DFT (PBEsol) run on Hg2CdSTe2 (Cm) finished: frequency of the lowest Γ-point optical mode (negative values denote imaginary frequencies) = 22.47 cm-1
HISS run on Rh7Co (Fm-3m) (remark: not the ground state) finished: frequency of the lowest Γ-point optical mode (negative values denote imaginary frequencies) = 129.2 cm-1
HSE06 hybrid DFT run on rhombohedral LuInSe2 (lutetium indium selenide) (No. 160), biaxially strained by +0.5% in the (0001) plane finished: frequency of the lowest Γ-point optical mode (negative values denote imaginary frequencies) = 38.76 cm-1
r2SCAN+D3(BJ) run on Be4SO3 (Amm2) finished: frequency of the lowest Γ-point optical mode (negative values denote imaginary frequencies) = 141.6 cm-1, mean electronic dielectric constant ε∞ = 3.662, directionally averaged long-wavelength refractive index = 1.913
SevenNet-0 (machine-learned potential) run on orthorhombic Al5As3O3 (No. 25) finished: frequency of the lowest Γ-point optical mode (negative values denote imaginary frequencies) = 62.79 cm-1
DFT (PBEsol) run on ScLaCuGa (F-43m) finished: frequency of the lowest Γ-point optical mode (negative values denote imaginary frequencies) = 60.90 cm-1
HSE06 hybrid DFT run on LaMg6In2 (P4/mmm) finished: frequency of the lowest Γ-point optical mode (negative values denote imaginary frequencies) = 58.45 cm-1
r2SCAN meta-GGA run on tetragonal Nb-V-Mn compound Nb2VMn3 (No. 123), biaxially strained by +1% in the (110) plane finished: frequency of the lowest Γ-point optical mode (negative values denote imaginary frequencies) = 103.4 cm-1
r2SCAN meta-GGA run on orthorhombic ordered Ga2S2Te0.5Se0.5 (No. 44) finished: frequency of the lowest Γ-point optical mode (negative values denote imaginary frequencies) = 54.10 cm-1, mean electronic dielectric constant ε∞ = 5.387, directionally averaged long-wavelength refractive index = 2.321
PET-OMat-S (machine-learned potential) run on tetragonal ordered Mg0.25Zn0.75ZrRh (No. 107), uniaxial strain ∥ [001]: -2.4%, transverse dimensions constant finished: frequency of the lowest Γ-point optical mode (negative values denote imaginary frequencies) = 66.21 cm-1
HISS run on tetragonal Mn-Ni-Cu compound MnNiCu2 (No. 139) finished: frequency of the lowest Γ-point optical mode (negative values denote imaginary frequencies) = 157.7 cm-1
r2SCAN meta-GGA run on LaCu2Zn2 (I4/mmm), +3% biaxial strain in the (110) plane finished: frequency of the lowest Γ-point optical mode (negative values denote imaginary frequencies) = 88.04 cm-1